{"formula": "Cs₂F₆Pt", "sg": "P3̄m1, No. 164", "case": "(101̄0) face, 10.7 Å slab", "xc": "HSE06", "calculated smallest direct gap [eV]": 4.966}
{"formula": "Cu₂PdTi₂Zn₂", "sg": "R3̄m, No. 166", "xc": "r2SCAN", "lowest optical phonon at the zone centre (negative if imaginary) [cm⁻¹]": 96.31}
{"formula": "CrO₄Pd", "sg": "I4₁md, No. 109", "case": "(1 1 0) face, 4.5 Å slab", "xc": "MGGAC", "largest spin moment on one atom [μB]": 0.000}
{"formula": "Ca₂N₄SnZr", "sg": "P2/m, No. 10", "case": "Sc incorporated on the Ca sublattice (Sc_{Ca}) (site 2 of 2), on 1 of 8 sublattice sites", "xc": "r2SCAN", "lattice constant a [Å]": 5.744, "lattice constant b [Å]": 3.287, "lattice constant c [Å]": 5.872, "mean distance from the doped site to its 6 nearest neighbours [Å]": 2.357, "change in volume per atom [%]": -1.561}
{"formula": "MoPd₈", "sg": "I4/mmm, No. 139", "xc": "r2SCAN", "volume [Å³ per atom]": 14.9}
{"formula": "Hf₂Se₈SnZr", "sg": "P2/m, No. 10", "xc": "r²SCAN+D3(BJ)-ATM", "calculated gap between filled and empty levels [eV]": 0.000}
{"formula": "KP₂Rh₂", "sg": "I4/mmm, No. 139", "xc": "PBEsol", "density of states within about 0.2 eV of the Fermi level [states/eV per atom]": 0.297}
{"formula": "Ba3SrLa4N4Se4", "sg": "P1", "xc": "PET-OMat-S (machine-learned potential)", "shear modulus (Hill average) [GPa]": 17.62, "Young's modulus (Hill average) [GPa]": 45.85, "highest zone-centre vibration of the computed cell [cm⁻¹]": 515.0, "energy of mixing from BaLaNSe and SrLaNSe in the Pca21 structure [meV/atom]": 6.825, "Poisson's ratio (Hill average)": 0.301, "longitudinal speed of sound in a polycrystal [km/s]": 3.546}
{"formula": "TaBSe", "sg": "R-3m", "case": "sheet, 2 layers", "xc": "r2SCAN", "remark": "doubtful", "work function [eV]": 4.85}
{"formula": "Co₆FePd", "sg": "P3m1, No. 156", "xc": "r2SCAN", "magnetic moment [μB per atom]": 1.75}
{"formula": "Ba₂NiP", "sg": "R3m, No. 160", "case": "neutral vacant Ba site (Va_{Ba}) (site 2 of 2), 28-atom supercell", "xc": "r2SCAN", "density of states within about 0.4 eV of the Fermi level [states/eV per atom]": 0.607}
{"formula": "Fe₂Nb₃V₃", "sg": "Fmmm, No. 69", "xc": "PBEsol", "calculated band gap [eV]": 0.00}
{"formula": "BaK₂Mo₂O₈", "sg": "R3̄m, No. 166", "case": "neutral Ba antisite on the K site (Ba_{K}), vs. pure elements, 26 atoms/cell", "xc": "r2SCAN", "formation energy [eV]": -0.86}
{"formula": "cubic perovskite BaO₃Zr", "case": "P incorporated on the O sublattice (P_{O}), on 1 of 24 sublattice sites", "experiment": "undoped BaO3Zr (cubic perovskite, Pm-3m): band gap = 5.3 eV", "xc": "DSH", "remark": "doubtful", "calculated widest gap near the Fermi level [eV]": 2.187}
{"formula": "AgC4N3", "sg": "Ima2", "case": "Pd substituting for Ag, 1 in 4", "xc": "rVV10", "calculated widest gap near the Fermi level [eV]": 1.926, "calculated gap between filled and empty levels [eV]": 0.517}
{"formula": "AlInSc", "sg": "P6̄m2, No. 187", "case": "(112̄0) face, 7.0 Å slab", "xc": "WC", "remark": "doubtful", "density of states within about 0.2 eV of the Fermi level [states/eV per atom]": 0.741}
{"formula": "Ta3WCu4Al4", "sg": "Cm", "case": "Hf substituting for Ta (next to 7 Al, 5 Cu, 1 Ta and 3 W), 1 in 9", "xc": "optPBE-vdW", "density of states within about 0.4 eV of the Fermi level [states/eV per atom]": 0.470}
{"formula": "Ge₇S₂SeTe₄", "sg": "Cm, No. 8", "case": "Bi incorporated on the Te sublattice (Bi_{Te}) (site 4 of 4), on 1 of 12 sublattice sites", "xc": "PBEsol", "remark": "doubtful: the cells may differ in a second way, such as a distortion that only some of them made, so their differences needn't come from the stated change", "substitution energy [eV]": 1.17}
{"formula": "Ga₂In₂S₃Te", "sg": "P3m1, No. 156", "case": "neutral vacant In site (Va_{In}) (site 1 of 2), 32-atom supercell", "xc": "rVV10", "remark": "doubtful", "net spin moment of the cell [μB]": 0.327, "largest spin moment on one atom [μB]": 0.032}
{"formula": "B8 BaO", "case": "Lu incorporated on the Ba sublattice (Lu_{Ba}), 4.17% Lu doping", "xc": "GAM", "remark": "doubtful", "net spin moment of the cell [μB]": 0.249, "largest spin moment on one atom [μB]": 0.004}
{"formula": "GaMg₃", "sg": "Pmmn, No. 59", "case": "neutral vacant Ga site (Va_{Ga}), 32-atom supercell", "xc": "LDA", "density of states within about 0.4 eV of the Fermi level [states/eV per atom]": 0.387}
{"formula": "CuAlSTe", "sg": "I212121", "case": "Sn substituting for Al, 1 in 8", "xc": "r2SCAN", "lattice constant a [Å]": 5.742, "lattice constant b [Å]": 5.719, "lattice constant c [Å]": 11.28, "mean distance from the doped site to its 4 nearest neighbours [Å]": 2.732, "change in volume per atom [%]": 2.331}
{"formula": "GaInPSb", "sg": "Pmm2, No. 25", "case": "(1 0 0) face, 10.5 Å slab", "xc": "sX-LDA", "electron affinity [eV]": 4.17}
{"formula": "Ag₂CuMg", "sg": "Fm3̄m, No. 225", "xc": "HSE12s", "density of states within about 0.2 eV of the Fermi level [states/eV per atom]": 0.260, "mean Fermi velocity [10⁵ m/s]": 14.28}
{"formula": "AuPd₈Sn₆", "sg": "R3̄, No. 148", "xc": "HSE06", "density of states within about 0.4 eV of the Fermi level [states/eV per atom]": 0.315}
{"formula": "F₃KLi₂", "sg": "I4/mmm, No. 139", "case": "(1 0 0) face, 9.4 Å slab", "xc": "r2SCAN", "ionization energy [eV]": 7.48}
{"formula": "Ba2Sc2Sb2P", "sg": "I4/mmm", "case": "(100) surface, 7.4 Å film", "xc": "PBEsol", "work function [eV]": 3.00}
{"formula": "PdPuZn", "sg": "Imma, No. 74", "xc": "r2SCAN", "magnetic moment [μB per atom]": 1.96}
{"formula": "Bi₃SbTe₂", "sg": "C2/c, No. 15", "case": "(0 1 0) face, 20.9 Å slab", "xc": "r2SCAN", "work function [eV]": 3.90}
{"formula": "PRbZn", "sg": "P6̄m2, No. 187", "case": "(112̄0) face, 12.2 Å slab", "xc": "HSE06", "calculated smallest direct gap [eV]": 1.929}
{"formula": "Ag₄Al₃", "sg": "I4mm, No. 107", "case": "Ni incorporated on the Al sublattice (Ni_{Al}) (site 3 of 3), on 1 of 15 sublattice sites", "xc": "HSE06", "remark": "doubtful", "density of states within about 0.4 eV of the Fermi level [states/eV per atom]": 0.253}
{"formula": "AlCuF₆", "sg": "R3̄, No. 148", "case": "neutral vacant Al site (Va_{Al}), 32-atom supercell", "xc": "MS-PBEl", "net spin moment of the cell [μB]": 5, "largest spin moment on one atom [μB]": 1.210}